W2MoSe6 (tungsten molybdenum selenide) (P-62m) was studied in r2SCAN+D4, where its electron effective mass m* equals 0.74 m_0.

Within a symmetry test for piezoelectricity, Ta3Rb4SbO12 (R-3m) is found to have a maximum energy harvesting figure of merit e31,f²/ε of 0.0 GPa, a hydrostatic piezoelectric charge coefficient of 0.0 pC/N, a maximum shear piezoelectric coefficient of 0.0 pC/N and a max. thickness-shear k² of 0.0 %.